Crystal & Space group & System & Theory & Remark & Result \\
\hline
MnPd2O6 & P-31m & neutral O vacancy, 27-atom cell, from the pure elements & DFT-HSE06 & doubtful: it includes the strain energy of another functional's geometry & E$_{form}$ 1.78 eV \\
beryllium mercury telluride (BeHg$_{6}$Te$_{7}$) & #146 & neutral beryllium interstitial (Be$_\text{i}$), 28-atom host supercell & DFT-PBEsol & - & largest host-atom relaxation distance 1.401 Å \\
lanthanum ruthenium germanide (LaRuGe$_{3}$) & #107 & (100) surface plane, film thickness 4.4 Å & optB88-vdW & - & density of states within about 0.2 eV of the Fermi energy 0.555 states/eV per atom \\
Ag3Cl5 & C2/m & - & DFT-r2SCAN & - & a-axis lattice constant 11.22 Å; cell parameter along the b axis 6.101 Å; unit cell dimension c 7.930 Å; crystallographic density D$_{x}$ 4.290 g/cm³; mean distance to the closest neighbouring atom 2.465 Å; β (conventional cell) 134.4 degrees \\
Y-Hg compound YHg$_{3}$ & #194 & (0001) surface plane, film thickness 9.7 Å & TM & - & WF 3.94 eV \\
Ir-Ni compound IrNi$_{3}$ & #123 & (110) surface plane, film thickness 11.0 Å & HISS & doubtful: it includes the strain energy of another functional's geometry & surface energy 0.80 J/m^2 \\
Zr2TiPdNi3As4 & Pm & Rh substituting for Pd, 1 in 4 & DFT-HSE06 & - & calculated electronic gap between occupied and empty levels 0.000 eV \\
AlInAg$_{2}$Pd$_{2}$Zr$_{2}$ & #115 & neutral aluminum monovacancy (VAl), 32-atom host supercell & DFT-r2SCAN & - & mean radial displacement of the defect's first coordination shell (positive outward) -0.042 Å; largest host-atom relaxation distance 0.158 Å \\
cobalt silicide (Co$_{3}$Si$_{2}$) & #164 & - & DFT-HSE06 & - & calculated band-gap energy 0.00 eV \\
MgPt7Ge2Bi2 & Fmmm & Al substituting for Ge, 1 in 4 & optB88-vdW & - & density of states within about 0.4 eV of the Fermi energy 0.541 states/eV per atom \\
lanthanum indium selenide (LaInSe$_{2}$) & #166 & - & DFT-PBEsol & - & volume 30.3 A^3/atom \\
RbGeO$_{6}$I & #149 & (11$\bar{2}$0) surface plane, film thickness 10.1 Å & r²SCAN+D3(BJ) & doubtful: it includes the strain energy of another functional's geometry & surface energy 1.04 J/m^2 \\